First-principles data

With HSE06 on r2SCAN+rVV10 geometries, we obtain for the 180° domain wall on (110) in polar orthorhombic (Pca21) ZrO2 (a twin that exchanges a and b, by the operation (b,-a,-c)) (remark: not checked against measurements; the cell's two walls differ) an EDW of 465.5 mJ/m² and an areal energy barrier for the whole domain wall to move by one step, oxygen not leaving its cation tetrahedron of 49.6 mJ/m². With r2SCAN with semicore states, we obtain for the 108 O atoms in amorphous Ga2O3 (defect-free, quenched sample 1) (remark: such values missed their lab check; a learned potential made the glass) a mean abs(C_Q) of O-17 over all sites of 5.13 MHz, a mean abs(C_Q) of ¹⁷O (98 sites, O–metal CN = 3) of 5.28 MHz and a mean abs(C_Q) of ¹⁷O (9 sites, O–metal CN = 4) of 3.24 MHz. Calculations on the reaction O-H* + Hf(MeCp)2Me2 → O-Hf(MeCp)2Me* + CH4 (Hf(MeCp)2Me2 = dimethylbis(methylcyclopentadienyl)hafnium) at a full inhibitor layer of (dimethylamino)trimethylsilane (bound by SiMe3(NMe2) + H* → SiC3H9* + C2H7N; 2.5 per nm²), less one molecule per cell, on amorphous HfO₂ surface bearing 6.7 OH groups per nm² (surface cell area 1.19 nm²) with ωB97M-V//r2SCAN+rVV10 (remark: not checked against measurements; one patch of a glass that a learned potential made; other bonds change too) yield a ΔEr for forming the adsorbed products from the non-interacting reactants of -2.70 eV and a ΔE, separated reactants → separated products of -2.52 eV. Calculations on the gas-phase dissociation MoCpF → MoCp + F with ωB97M-V//ωB97X-D3(BJ) (remark: not checked against measurements) yield a bond dissociation energy at 0 K of 6.50 eV. Calculations on Dy-substituted wurtzite GaN (25% cation-site substitution) (fully relaxed, single Ga₃₆Dy₁₂N₄₈ SQS) with r2SCAN+rVV10 (remark: not checked against measurements) yield a cell parameter a of 3.339 angstrom and a lattice parameter c of 5.281 angstrom. Calculations on MoCl5 adsorbed on a full inhibitor layer of ethanol (bound by EtOH + OH* → C2H5O* + H2O; 3.4 per nm²) on amorphous SiO₂ surface bearing 4.1 OH groups per nm² (surface cell area 1.45 nm²) with optB88-vdW//r2SCAN+rVV10 (remark: not checked against measurements; one patch of a glass that a learned potential made; the slab has a lower form) yield a non-dissociative adsorption energy (negative if bound) of -0.85 eV. With B3LYP-D4/C-PCM with 12 explicit outer waters, we obtain for [WO(C₃H₄O₃)(OH)₂(H₂O)] dissolved in water (octahedral, singlet, ligand bound by 1 alcohol O and 1 carboxyl O; ligand, in any protonation state: L-lactate) a mean bond length from W to the ligand's alcohol O of 1.940 Å, a W–O(ligand carboxyl) bond distance (mean) of 2.094 angstrom, a mean W–O(oxido) bond length of 1.719 angstrom, a mean W–O(hydroxo) distance of 1.877 angstrom, a d_avg(W–OH₂) of 2.311 angstrom and a hydrogen-bond number NHB (donor: solute, acceptor: outer waters) of 4. With RPBE on rescaled r2SCAN geometries, we obtain for a freestanding 0.45 nm thick membrane with (100) surface orientation, made of rhodium aluminide (RhAl) (space group Pm-3m, #221) (3 atomic layers, Al-terminated on both sides, T = 300 K, transport along [011]) (remark: not checked against measurements; the relaxation wasn't fully converged; functionals differ widely on its moments) a conductance per unit width in the ballistic limit of 5.95 G₀/nm, a ballistic conductance per unit area of 1.02 ×10¹⁵ S/m², a (G_bal/A)/(G_bal/A)_bulk of 2.43, an electrical conductivity normalized to the bulk value for the same constant relaxation time of 1.72 and a percentage of ballistic conductance carried by majority-spin electrons of 60 %. With HISS, we obtain for O vacancy near the amorphous Al₂O₃/amorphous In₃GaZn₂O₈ interface (6.7 Å into a-In₃GaZn₂O₈ from interface 2, 4 In neighbors, EF = E_VBM(a-In₃GaZn₂O₈), O₂ molecule reference) (remark: one site in one model; the defect moves or rebonds away from this site; not converged with the cell's size; a lower structure may be missing; not checked against measurements) a defect formation energy in charge state +2 of -4.17 eV. Calculations on a free-standing (100) film of 6 cation layers cut from cubic (fluorite, Fm-3m) CeO2 (with 3 H2O taken up on each face per 29 Å² cell) with HSE06 on r2SCAN+rVV10 geometries (remark: this method missed its lab check; some molecules are loosely bound and turn easily; sensitive to the arrangement of H; the k-mesh can miss a band edge) yield an IE from the bulk valence band edge (higher-E_vac face) of 7.76 eV and an ionisation energy from the bulk band edge (face with the lower vacuum level) of 7.47 eV. Calculations on the reaction [C2H3O2]* + Mo(PhEt)2 → [C2H3O2]Mo(PhEt)* + PhEt (Mo(PhEt)2 = bis(ethylbenzene)molybdenum) at a full inhibitor layer of acetic acid (bound by AcOH + NH2* → C2H3O2* + NH3; 4.3 per nm²) on amorphous Si₃N₄ with 4.3×10¹⁴ cm⁻² NH₂ and 4.3×10¹⁴ cm⁻² NH (supercell area 1.16 nm², p_gas = 10 Pa) with transition-state theory on r2SCAN+rVV10 (remark: not checked against measurements; crowded by its periodic images; from a constrained structure, not a true saddle; its edge-sharing tetrahedra may be unusually reactive; one patch of a glass that a learned potential made; the slab has a lower form; the top may be a constrained point on the way into the layer; with estimated vibrations) yield an Ea(from adsorbed state, 250 °C) in the Arrhenius rate law of 2.51 eV, a log10 A (s⁻¹), reaction from the adsorbed state, 250 °C of 11.6 and a log10 of the surface reaction rate constant relative to the adsorbed state, k in s⁻¹, T = 250 °C of -12.6. With HISS, we obtain for the point defect Ag_Si in silicon (Si) (M_tot = 1 μ_B at q = 0, M_tot = 2 μ_B at q = -1) (remark: the spin is unsure; other motions may carry the capture; the carrier changes its orbital on the way; such barriers missed their lab check, and real ones can be far lower) a nonradiative hole capture barrier in the Marcus approximation, charge state -1 before capture of 1.07 eV. With DFT-r2SCAN, we obtain for heavily doped Si (Fd-3m) with C substituting for 0.463% of the host atoms (2.3×10²⁰ cm⁻³) (neutral dopants on a regular lattice, r2SCAN cell of the dopant-free crystal) (remark: not checked against measurements) a calculated band gap change due to dopant-induced lattice strain alone of -0.010 eV. With DFT-r2SCAN, we obtain for the point defect Va_O in bixbyite yttria (M_tot = 1 μ_B at q = +1, M_tot = 0 μ_B at q = 0) (remark: such values missed their lab check) a reorganization energy in charge state +1, from the optimized geometry of charge state 0 of 0.73 eV, a Huang–Rhys factor S for relaxation in charge state +1 from the geometry of charge state 0 of 16, an energy of the effective phonon mode at charge +1, 1D configuration coordinate for the +1/0 transition of 37 meV, a reorganization energy in charge state 0, from the optimized geometry of charge state +1 of 0.70 eV, a Huang–Rhys factor S for relaxation in charge state 0 from the geometry of charge state +1 of 15 and an energy of the effective phonon mode at charge 0, 1D configuration coordinate for the +1/0 transition of 36 meV. Calculations on the 180° domain wall on (11-20) in wurtzite BN (the armchair inversion boundary, at +2% biaxial strain across the polar axis) with HSE06 on r2SCAN+rVV10 geometries (remark: not checked against measurements; small changes of the gap are unreliable) yield a calculated band gap Eg (of a single domain, on the supercell's k-mesh) of 6.63 eV, a calculated band gap Eg (with the walls, on the supercell's k-mesh) of 6.60 eV, a VBM position relative to the single-domain VBM of -0.03 eV and a conduction band offset relative to a single domain of -0.06 eV. With transition-state theory on ωB97M-V//r2SCAN+rVV10, we obtain for H2O adsorbed on a full inhibitor layer of (dimethylamino)trimethylsilane (bound by SiMe3(NMe2) + H* → SiC3H9* + C2H7N; 3.4 per nm²) on amorphous TiO₂ surface bearing 4.1 OH groups per nm² (supercell area 1.46 nm², p_gas = 10 Pa) (remark: r2SCAN+rVV10 missed its lab check on layers' densities and losses; one patch of a glass that a learned potential made) a log10(equilibrium coverage) of the molecularly adsorbed species at 250 °C, as a fraction of sites and with reactions neglected of -7.3. With harmonic transition-state theory on optB88-vdW//rev-vdW-DF2, we obtain for the reaction CH3I* → CH3* + I* on W(110) (remark: the same calculation in rev-vdW-DF2 missed its lab check on barriers) a base-10 logarithm of the forward reaction rate constant in s⁻¹ at 200 °C of 10.3, a base-10 logarithm of the forward reaction rate constant in s⁻¹ at 300 °C of 10.8, a base-10 logarithm of the forward reaction rate constant in s⁻¹ at 400 °C of 11.1, a log10(k_rev/s⁻¹) at 300 °C, per site at unit coverages of -6.9 and a log10 of the reaction probability per incident gas molecule at 300 °C of 0.0. With ωB97M-V without VV10//ωB97X-D3(BJ), we obtain for gaseous Ge(SiMe3)Cl3 (name: trichloro(trimethylsilyl)germane) (remark: not checked against measurements) a mean static electronic polarisability of 20.5 Å³. Calculations on the gas-phase dissociation GaMe(AsH3)⁺ → GaMe⁺ + AsH3 with ωB97M-V//ωB97X-D3(BJ) (remark: not checked against measurements) yield a reaction energy for dissociation at 0 K of 0.79 eV. Calculations on the reaction Si-O + HF → Si-F + H-O of one molecule with one Si-O bond in MgSiO₃ (amorphous) (arithmetic mean across 3 typical bonds) with r2SCAN on r2SCAN+rVV10 geometries (remark: barely checked against measurements; a learned potential made the glass; probably about 0.2 eV too low, to judge by coupled cluster on molecules; the search is unsure in glasses with a metal; many such bonds gave no path; at some sites the attacked bond doesn't fully break; at some sites a higher saddle may lie on the way; at some sites it includes the molecule's move from another atom, where it may react more easily) yield a transition-state energy above the molecule's lowest state beside the bond of 1.41 eV. Calculations on an F atom (bonded to Ga and Zn of the surface) of reacted F2 (split into F (on Ga and Zn) and F (on Ga)) on amorphous InGaZnO4 with 6.9 OH per nm² (coverage 0.86 per nm²) with r2SCAN ΔSCF on r2SCAN+rVV10 geometries (remark: its lab check passed, but had no case like this; one small patch, and a learned potential made the glass; the surface is metastable, as it has a lower form; other products may be lower) yield a F 1s BE (vs. E_vac of the adsorbate-free surface, one-point calibration to experiment) of 688.66 eV. Calculations on Al(C₂H₅)₃I dissociation into Al(C₂H₅)₂I and C₂H₅ on the Al-terminated (110) surface of γ-TiAl with optB88-vdW//rev-vdW-DF2 (remark: this method puts whole depositions too far uphill) yield a reaction energy for separately adsorbed reactants and products of -0.27 eV. Calculations on polar orthorhombic (Pca21) ZrO2 with Y on 6.25% of the cation sites and compensating vacancies on 1.56% of the O sites ((111) film at -1% biaxial strain, one quasi-random Zr30Y2O63 cell, single domain, axis 1 the long one and 3 along the polarization as counted from fluorite) with DFT (LDA) (remark: not checked against measurements) yield a clamped-film piezoelectric coefficient d33,f along the film normal of -2.25 pm/V. With r2SCAN-D4//PBE0-D3(BJ), we obtain for the gas-phase reaction Nb((CH3)3CN)(N(CH3)2)3 → Nb((CH3)3CN)(CH3NCH2)(N(CH3)2) + HN(CH3)2 (remark: the same calculation in ωB97M-V missed its lab check on main-group barriers; the saddle lies below the separated products) a one-step enthalpy of activation, 298 K of 135.8 kJ/mol. With ωB97X-D3(BJ), we obtain for gaseous GaMe(SMe) (name: (methanethiolato)(methyl)gallium) an energy of zero-point vibrations of 2.033 eV. Calculations on the gas-phase reaction GaMe2(tBu) → GaHMe2 + Me2C=CH2 with PBE0-D3(BJ) yield an absolute wavenumber of the transition state's imaginary normal mode of 834 cm-1, an internuclear distance of the partially broken C-H bond in the activated complex of 1.638 angstrom, an internuclear distance of the partially broken Ga-C bond in the activated complex of 2.176 angstrom and a length of the incipient Ga-H bond at the first-order saddle point of 1.682 angstrom. With DFT-r2SCAN, we obtain for NbN (space group Fm-3m) (in tension along [100], other stresses relaxed) (remark: in r2SCAN the structure is unstable, or nearly so, even before it's strained) a lateral strain ε_lat parallel to [010] at 15% axial extension of -2.5 %. Calculations on the gas-phase oxidative addition of SiH₄ to Rh(acac)(CO) to give RhH(SiH₃)(acac)(CO) (acac: acetylacetonate) with PBE0-D3(BJ)//ωB97X-D3(BJ) (remark: the same calculation in ωB97M-V missed its lab check on transition metals' reaction enthalpies; the bond is only partly broken in the product) yield an enthalpy of reaction at 298 K of -167.9 kJ/mol. Calculations on a free-standing 1.78 nm thick (111) film of Ir (space group Fm-3m) (8 atomic layers, with 7.8 F atoms/nm² adsorbed in an ordered layer on the top face, 300 K, current along [1-21]) with RPBE on rescaled r2SCAN geometries (remark: not checked against measurements) yield a conductance per unit width in the ballistic limit (Fermi energy shifted by -0.2 eV) of 36.0 G₀/nm, a conductance per unit width in the ballistic limit (Fermi energy shifted by -0.1 eV) of 34.7 G₀/nm, a conductance per unit width in the ballistic limit (Fermi energy shifted by +0.1 eV) of 34.1 G₀/nm and a conductance per unit width in the ballistic limit (Fermi energy shifted by +0.2 eV) of 34.2 G₀/nm. With r2SCAN+rVV10 with HSE06 band edges, we obtain for interstitial F in As2Se3 (space group C2/m) (remark: a lower state may be missing; this method missed its lab check) an E(−/+) - E_VBM of 0.39 eV and an E_CBM - E(−/+) of 0.67 eV. With HSE06 on r2SCAN geometries, we obtain for an In atom (bonded to 5 O; 3.64 Å from the defect) at an O vacancy holding one H (charge -1; as H on metal; the missing O was bonded to 3 In and 1 Zn; nearest metals Zn at 1.6 Å, In at 2.1 Å, In at 2.2 Å, In at 3.6 Å and In at 3.7 Å) in amorphous mixed oxide of indium, gallium and zinc in the atomic proportions 4:1:1 (remark: such values missed their lab check, which had only other elements; a learned potential made the glass; it may ionize in a larger cell; metals trap two of the electrons, and in HSE06 such forms are almost never as stable as charge +1; includes a lasting rearrangement of the glass; the sign means little, as η is near 1) an indium-115 quadrupolar coupling C_Q of 217 MHz. With CCSD(T)//ωB97X-D3(BJ), we obtain for F⁻ formation from gaseous MoF₅(OH) by electron-induced ion-pair dissociation, leaving MoF₄(OH)⁺ (remark: not checked against measurements; some of this molecule's thresholds have a large triples correction; a structure keeps a stray imaginary mode) a 0 K thermochemical threshold energy of 9.71 eV.